Simulation summary

ωB97M-V/SMD//B3LYP-D4 with 12 explicit outer waters and a learned potential's vibrations predicts that the aqueous conversion of [Ti(C4H5O6)(OH)2(H2O)2]⁺ (octahedral, singlet, ligand bound by 1 alcohol O and 1 alcohol OH, protonated at carboxyl O ×2 and coordinated alcohol O) to [Ti(C4H4O6)(OH)(H2O)3]⁺ (octahedral, singlet, ligand bound by 1 alcohol O and 1 carboxyl O, protonated at alcohol O and carboxyl O) (balanced by liquid water; ligand, in any protonation state: L-tartrate) (remark: not checked against measurements; unsure by about 10 kJ/mol) has a ΔG°(25 °C) of 10.0 kJ/mol.
r2SCAN-D4/SMD//B3LYP-D4 with no outer waters gives the aqueous conversion of [Ru(C2O4)3]³⁻ (octahedral, doublet, ligand bound by 6 carboxyl O) to [Ru(C2O4)3(H2O)]³⁻ (octahedral, doublet, ligand bound by 5 carboxyl O) (balanced by liquid water; ligand, in any protonation state: oxalate) (remark: not checked against measurements) a ΔG°(25 °C) of 32.6 kJ/mol.
r2SCAN-D4/SMD//B3LYP-D4 with no outer waters predicts that the aqueous conversion of [Ce(H3SiO4)2(H2O)6]²⁺ (dodecahedral, singlet, ligand bound by 2 O, protonated at O ×6) to [Ce(H3SiO4)2(H2O)5]²⁺ (capped octahedral, singlet, ligand bound by 2 O, protonated at O ×6) (balanced by liquid water; ligand, in any protonation state: silicate) (remark: not checked against measurements) has a ΔG°(25 °C) of 22.5 kJ/mol.
LC-ωPBE-D3(BJ)/SMD//B3LYP-D4 with no outer waters gives the aqueous conversion of [Ti(C6H4O2)2(OH)(H2O)]⁻ (distorted octahedral, singlet, ligand bound by 4 phenolic O) to [Ti(C6H4O2)2(OH)]⁻ (square pyramidal, singlet, ligand bound by 4 phenolic O) (balanced by liquid water; ligand, in any protonation state: catecholate) (remark: not checked against measurements) a ΔG°(25 °C) of -4.0 kJ/mol.
r2SCAN-D4/SMD//B3LYP-D4 with no outer waters predicts that the aqueous conversion of [Ce(NO2)(H2O)7]²⁺ (distorted capped square antiprismatic, doublet, ligand bound by 2 O) to [Ce(NO2)(H2O)8]²⁺ (tricapped trigonal prismatic, doublet, ligand bound by 1 N) (balanced by liquid water; ligand, in any protonation state: nitrite) (remark: not checked against measurements; Ce's f orbital was held fixed, which can move it by several kJ/mol) has a ΔG°(25 °C) of 17.1 kJ/mol.
PBE0-D3(BJ)/SMD//B3LYP-D4 with no outer waters gives the aqueous conversion of [La(C6H5O2)(H2O)8]²⁺ (tricapped trigonal prismatic, singlet, ligand bound by 1 phenolic O, protonated at phenolic O) to [La(C6H5O2)(H2O)6]²⁺ (dodecahedral, singlet, ligand bound by 1 phenolic O and 1 phenolic OH, protonated at coordinated phenolic O) (balanced by liquid water; ligand, in any protonation state: catecholate) (remark: not checked against measurements) a ΔG°(25 °C) of -22.1 kJ/mol.
LC-ωPBE-D3(BJ)/SMD//B3LYP-D4 with no outer waters gives the aqueous conversion of [Ce(H3SiO4)(OH)(H2O)6]²⁺ (square antiprismatic, singlet, ligand bound by 1 O, protonated at O ×3) to [Ce(H3SiO4)(OH)(H2O)4]²⁺ (octahedral, singlet, ligand bound by 1 O, protonated at O ×3) (balanced by liquid water; ligand, in any protonation state: silicate) (remark: not checked against measurements) a ΔG°(25 °C) of -4.3 kJ/mol.
r2SCAN-D4/SMD//B3LYP-D4 with no outer waters gives the aqueous conversion of [Cd(C10H12N2O8)(H2O)]²⁻ (distorted pentagonal bipyramidal, singlet, ligand bound by 2 amine N and 4 carboxyl O) to [Cd(C10H12N2O8)]²⁻ (octahedral, singlet, ligand bound by 2 amine N and 4 carboxyl O) (balanced by liquid water; ligand, in any protonation state: ethylenediaminetetraacetate) (remark: not checked against measurements) a ΔG°(25 °C) of 4.5 kJ/mol.
LC-ωPBE-D3(BJ)/SMD//B3LYP-D4 with no outer waters predicts that the aqueous conversion of [TaO(C7H4O3)(OH)2(H2O)]⁻ (distorted octahedral, singlet, ligand bound by 1 carboxyl O and 1 phenolic O) to [Ta(C7H4O3)(OH)4]⁻ (octahedral, singlet, ligand bound by 1 carboxyl O and 1 phenolic O) (balanced by liquid water; ligand, in any protonation state: salicylate) (remark: not checked against measurements) has a ΔG°(25 °C) of -3.2 kJ/mol.
r2SCAN-D4/SMD//B3LYP-D4 with no outer waters gives the aqueous conversion of [Cu(C10H8N2)(H2O)2]⁺ (distorted tetrahedral, singlet, ligand bound by 2 ring N) to [Cu(C10H8N2)(H2O)]⁺ (trigonal planar, singlet, ligand bound by 2 ring N) (balanced by liquid water; ligand, in any protonation state: 2,2′-bipyridine) (remark: not checked against measurements) a ΔG°(25 °C) of 3.2 kJ/mol.
r2SCAN-D4/SMD//B3LYP-D4 with no outer waters predicts that the aqueous conversion of [Cr(NO3)(OH)(H2O)4]⁺ (octahedral, quartet, ligand bound by 1 O) to [Cr(NO3)(OH)(H2O)3]⁺ (octahedral, quartet, ligand bound by 2 O) (balanced by liquid water; ligand, in any protonation state: nitrate) (remark: not checked against measurements; a structure keeps a stray imaginary mode) has a ΔG°(25 °C) of 13.4 kJ/mol.
PBE0-D3(BJ)/SMD//B3LYP-D4 with no outer waters gives the aqueous conversion of [Hf(H3SiO4)2(OH)3(H2O)]⁻ (octahedral, singlet, ligand bound by 2 O, protonated at O ×6) to [Hf(H3SiO4)2(OH)3]⁻ (trigonal bipyramidal, singlet, ligand bound by 2 O, protonated at O ×6) (balanced by liquid water; ligand, in any protonation state: silicate) (remark: not checked against measurements) a ΔG°(25 °C) of 13.5 kJ/mol.
ωB97M-V/SMD//B3LYP-D4 with 12 explicit outer waters and a learned potential's vibrations gives the aqueous conversion of [La(C10H12N2O8)(H2O)3]⁻ (capped square antiprismatic, singlet, ligand bound by 2 amine N and 4 carboxyl O) to [La(C10H12N2O8)(H2O)]⁻ (capped trigonal prismatic, singlet, ligand bound by 2 amine N and 4 carboxyl O) (balanced by liquid water; ligand, in any protonation state: ethylenediaminetetraacetate) (remark: not checked against measurements; unsure by about 10 kJ/mol) a ΔG°(25 °C) of 19.0 kJ/mol.
LC-ωPBE-D3(BJ)/SMD//B3LYP-D4 with no outer waters predicts that the aqueous conversion of [VF(OH)3(H2O)]⁻ (trigonal bipyramidal, triplet) to [VF(OH)3]⁻ (tetrahedral, triplet) (water in the balanced reaction taken as liquid) (remark: not checked against measurements) has a ΔG°(25 °C) of 15.4 kJ/mol.
PBE0-D3(BJ)/SMD//B3LYP-D4 with no outer waters gives the aqueous conversion of [WO2(C4H4O5)(OH)]⁻ (distorted octahedral, singlet, ligand bound by 1 alcohol O and 2 carboxyl O, protonated at carboxyl O) to [WO(C4H3O5)(OH)2]⁻ (octahedral, singlet, ligand bound by 1 alcohol O and 2 carboxyl O) (balanced by liquid water; ligand, in any protonation state: L-malate) (remark: not checked against measurements) a ΔG°(25 °C) of 2.2 kJ/mol.
LC-ωPBE-D3(BJ)/SMD//B3LYP-D4 with no outer waters gives the aqueous conversion of [Ga(C10H13N2O8)(H2O)] (octahedral, singlet, ligand bound by 2 amine N and 3 carboxyl O, protonated at carboxyl O) to [Ga(C10H13N2O8)] (octahedral, singlet, ligand bound by 2 amine N and 4 carboxyl O, protonated at carboxyl O) (balanced by liquid water; ligand, in any protonation state: ethylenediaminetetraacetate) (remark: not checked against measurements) a ΔG°(25 °C) of -5.1 kJ/mol.